DFT results

When adsorbed CH2CHCHC on Ir(111) is calculated with r2SCAN+rVV10//rev-vdW-DF2 (remark: the same calculation in rev-vdW-DF2 missed its lab check), the formation energy (against CH4(g) and H2(g)) is 3.33 eV.
We ran r2SCAN+rVV10 on the band of the antisymmetric Si-H stretch of SiH3 bonded to Ge (2 modes per cell) at the reacting site after the step Si2H6(g) → SiH3* + SiH3* (at neighbouring atoms of two dimers in one row (bare Si and bare Ge)) on Si(001)-(2×1):H surface (termination intact outside the sites involved) (2.4 nm² cell) (remark: the product may have lower forms) and found that its harmonic wavenumber (intensity-weighted mean) is 2218 cm-1, its anharmonic wavenumber (Morse estimate) is 2142 cm-1 and its harmonic wavenumber with D in place of H is 1603 cm-1.
When an In atom (bonded to 6 O at 2.07 to 2.47 Å) in amorphous In2O3 (defect-free, quenched sample 4) is calculated with r2SCAN with semicore states (remark: such values missed their lab check, which had only other elements; a learned potential made the glass), the quadrupole coupling C_Q of ¹¹⁵In is -309 MHz.
When the reaction MoOCl4 → MoOCl3* + Cl* on amorphous Al2O3 with 7.2 OH per nm² (1.11 nm² cell, gas at 10 Pa) is calculated with transition-state theory on HSE06-D3(BJ)//r2SCAN+rVV10 (remark: r2SCAN+rVV10 missed its lab check on sticking probabilities; includes a surface proton's move; one patch of a glass that a learned potential made; the product can fall back, so it assumes a further step that takes 1 s; the saddle may be that of another motion; the slab has a lower form; with estimated vibrations), the log10 of the net rate per site in s⁻¹, ignoring competing reactions (150 °C) is -2.5, the log10 of the net rate per site in s⁻¹, ignoring competing reactions (250 °C) is -1.8, the log10 of the net rate per site in s⁻¹, ignoring competing reactions (350 °C) is -2.3 and the log10 of the net rate per site in s⁻¹, ignoring competing reactions (450 °C) is -3.8.
When multilayer MoSe2 (N = 4) in the AbA–CaC–AbA–BaB stacking arrangement (sites lettered from the bottom, anions in capitals) is calculated with HSE06 on r2SCAN+rVV10 geometries (remark: not checked against measurements), the calculated band gap is 1.55 eV.
We ran ωB97M-V//r2SCAN+rVV10 on acetone adsorbed on Si0.5Ge0.5(100)-(2×1), with one H on each dimer atom (coverage 0.82 per nm², reacted: C3H7O (with H from the surface, on Si)) (remark: not checked against measurements; one random arrangement of the alloy; other products may be lower) and found that its reactive adsorption energy from the gas (negative if exothermic) is -1.82 eV.
When an O atom (bonded to 3 In and 1 Ga; 2.70 Å from the defect) at an O vacancy (charge +2; the missing O was bonded to 1 In, 1 Ga and 2 Zn; nearest metals Zn at 2.1 Å, In at 2.2 Å, Zn at 2.3 Å, Ga at 2.6 Å and Ga at 3.6 Å) in a-InGaZnO4 cooled at a rate of 3 × 10¹² K/s is calculated with LAK on r2SCAN geometries (remark: such values missed their lab check; a learned potential made the glass; includes a lasting rearrangement of the glass), the quadrupole coupling C_Q of ¹⁷O is -3.41 MHz.
We ran r2SCAN+rVV10 on tetragonal ZrO2:Ce (P42/nmc, Ce at 6.25% of cations) (clamped to the polar phase's (001) plane at -2% biaxial strain, in its own lowest orientation, one quasi-random Zr30Ce2O64 cell) and found that its mean Born effective charge of Ce is 5.42 e, its mean Born effective charge of Zr is 5.50 e and its mean Born effective charge of O is -2.75 e.
We ran detailed balance with unit sticking on rev-vdW-DF2 on SiI4 on Si-terminated CoSi2(111) (remark: this method missed its lab check on binding energies) and found that its log10 of the desorption rate constant in s⁻¹ (200 °C) is 10.1, its log10 of the desorption rate constant in s⁻¹ (300 °C) is 11.2 and its log10 of the desorption rate constant in s⁻¹ (400 °C) is 12.0.
We ran r2SCAN + T-matrix and Boltzmann transport on a Cr-on-B substitution (Cr(B)) in cubic BAs (neutral, 3 unpaired electrons, 1e20 defects/cm³) (remark: this method missed its lab check; leaves out scattering by the defect's spin or reorientation; rough, as an atom is too loosely held to be harmonic) and found that its mean phonon-defect scattering rate from the force-constant change alone (1.5 THz) is 100 ns⁻¹, its mean phonon-defect scattering rate from the force-constant change alone (2 THz) is 51 ns⁻¹, its mean phonon-defect scattering rate from the force-constant change alone (3 THz) is 42 ns⁻¹, its mean phonon-defect scattering rate from the force-constant change alone (4 THz) is 150 ns⁻¹, its mean phonon-defect scattering rate from the force-constant change alone (6 THz) is 86 ns⁻¹ and its mean phonon-defect scattering rate from the force-constant change alone (8 THz) is 73 ns⁻¹.
When the reaction (MeCp)* → cyclo[C(CH2)CHCHCHCH]* + H* on Ru(0001) is calculated with r2SCAN+rVV10//rev-vdW-DF2 (remark: the same calculation in rev-vdW-DF2 missed its lab check), the activation barrier from the adsorbed reactant is 0.18 eV.
When HCN(ads) → CH(ads) + N(ads) on NiSi(010) (Ni/Si termination, b < a < c) is calculated with harmonic transition-state theory on rev-vdW-DF2 (remark: this method missed its lab check on barriers), the log10 of the forward rate constant in s⁻¹ (200 °C) is 1.9, the log10 of the forward rate constant in s⁻¹ (300 °C) is 3.8, the log10 of the forward rate constant in s⁻¹ (400 °C) is 5.1, the log10 of the backward rate constant in s⁻¹ (300 °C, per site at unit coverages) is -3.0 and the log10 of the reaction probability per collision from the gas (300 °C) is 0.0.
We ran HSE06 on r2SCAN+rVV10 geometries on monolayer WSe2 capped with one layer of H-WSTe (inner S, central W, outer Te) in the AbA CbC arrangement (sites lettered from the bottom, anions in capitals, strained to a common lattice) (remark: not checked against measurements) and found that its valence band maximum relative to the vacuum above (at Γ) is -3.931 eV, its share of the valence band maximum on layer 1 from the bottom is 62 %, its share of the valence band maximum on layer 2 from the bottom is 38 %, its conduction band minimum relative to the vacuum above (at 0.56 of the way from Γ to K) is -2.851 eV, its share of the conduction band minimum on layer 1 from the bottom is 2 % and its share of the conduction band minimum on layer 2 from the bottom is 98 %.
We ran r2SCAN+rVV10 on the band of the antisymmetric deformation of CH3 bonded to O (4 modes per cell) at the reacting site after the step O-H* + Si(nPr)(OMe)3 → O-Si(nPr)(OMe)2* + MeOH on amorphous SiO2 with 4.1 OH per nm² (1.5 nm² cell) (remark: such values missed their lab check in r2SCAN+rVV10; one small patch, and a learned potential made the glass; the product may have lower forms) and found that its harmonic wavenumber of the band's lowest mode is 1484 cm-1 and its harmonic wavenumber of the band's highest mode is 1500 cm-1.
When the gas-phase ligand exchange Ti(N(CH3)2)4 + AlCl3 → Ti(N(CH3)2)3Cl + Al(N(CH3)2)Cl2 is calculated with r2SCAN-D4//ωB97X-D3(BJ) (remark: not checked against measurements), the reaction enthalpy at 298 K is -58.7 kJ/mol.
We ran scalar-relativistic MP2 on the vanadium–iridium neutral-atom pair in isolation (lowest electronic state found, head-on collision, by centre-of-mass energy) (remark: not checked against measurements) and found that its distance of closest approach (at 300 eV) is 0.845 Å, its distance of closest approach (at 1000 eV) is 0.635 Å and its distance of closest approach (at 3000 eV) is 0.4564 Å.
When a short-circuited MoN(0001)/Ga0.67Sc0.33N(0001)/MoN(0001) capacitor with a wurtzite film and Mo-terminated electrodes (8 cation planes thick, ordered alloy with zigzag chains of the rarer cation, NiAs-type MoN strained to fit the film, single domain) is calculated with r2SCAN+rVV10 (remark: not checked against measurements; an interface reacted), the out-of-plane electric field in the film (negative if it opposes the polarization) is 0.2 MV/cm.
When an Al atom (bonded to 4 O at 1.75 to 1.85 Å; 3.6 Å from the defect's centre; 1.5 Å into the amorphous Al2O3 from the interface) at interstitial H (charge +1; 4.0 Å into the amorphous Al2O3 from the interface) in a stack of amorphous Al2O3 on amorphous SiO2 is calculated with HSE06 ΔSCF (remark: atoms' shifts narrowly missed their lab check; one small model of the interface; the frozen core made Al's shifts 12% off in test molecules), the core-level Al 2p binding-energy shift (relative to the same atom without the defect) is 0.54 eV.
When an O atom (bonded to 3 Ga; 3.08 Å from the defect) at interstitial H (charge +1; as a hydroxyl; nearest metals Ga at 2.5 Å, Ga at 2.6 Å, In at 2.7 Å, Ga at 2.7 Å and In at 2.9 Å) in a-InGaO (In:Ga = 1:2) is calculated with LAK on r2SCAN geometries (remark: such values missed their lab check; a learned potential made the glass; includes a lasting rearrangement of the glass), the quadrupole coupling C_Q of ¹⁷O is 6.65 MHz.
When a freestanding (100) thin film (t = 0.52 nm) of cubic Co [Fm-3m] (3 atomic layers, 300 K, current along [001]) is calculated with r2SCAN on rescaled PBEsol geometries (remark: not checked against measurements), the ballistic conductance per width is 7.85 G₀/nm, the ballistic conductance per cross-sectional area is 1.15 ×10¹⁵ S/m², the ratio to the bulk's ballistic conductance per area is 0.917, the ratio to the bulk's conductivity (at the same constant relaxation time) is 1.01 and the share of the ballistic conductance in the majority spin channel is 53 %.
When a C-on-Y substitution (C(Y)) in cubic Y2O3 [Ia-3] (on the 24d site with 6 O neighbours at a mean 2.28 Å) is calculated with DD-RSH-CAM, the distance from the C atom to its nearest neighbour, O (charge -3) is 1.49 Å and the displacement of the C atom from the lattice site (charge -3) is 2.28 Å.
When the reaction O-[C6H11]* + Hf(NMe2)4 → O-Hf(NMe2)3* + [C6H11]NMe2 (Hf(NMe2)4 = tetrakis(dimethylamido)hafnium) at a full inhibitor layer of 3-hexyne (bound by hexyne + H* → C6H11*; 2.5 per nm²) on amorphous HfO2 with 6.7 OH per 100 Å² of surface (1.19 nm² cell) is calculated with rev-vdW-DF2//r2SCAN+rVV10 (remark: not checked against measurements; one patch of a glass that a learned potential made), the reaction energy (from the separated reactants to the adsorbed products) is -0.41 eV.
When a Te-on-O substitution (Te(O)) in β-Ga2O3 (on the O site with 3 Ga neighbours at a mean 1.91 Å, net spin 1 μB at charge +5 and 0 μB at charge +4) is calculated with DFT-HSE06 (remark: it has rearranged away from the named sites; one charge is never the lowest (negative U); the same atoms are lower as another defect; an unsure charge correction; the host also self-traps holes; such barriers missed their lab check, and real ones can be far lower), the classical capture barrier from the configuration-coordinate curves (hole capture at charge +4) is 0.00 eV and the Marcus capture barrier (hole capture at charge +4) is 0.01 eV.
When the reaction Ni(CH3CH(CH3)NCHCNCH(CH3)CH3)(iPr-dad)* → Ni(iPr-dad)* + CH3CH(CH3)NCHCNCH(CH3)CH3* on Si-terminated NiSi2(111) (iPr-dad: 1,4-diisopropyl-1,4-diazabutadiene) is calculated with RPBE//rev-vdW-DF2 (remark: this method puts whole depositions too far uphill), the reaction energy (each species adsorbed separately) is -0.76 eV.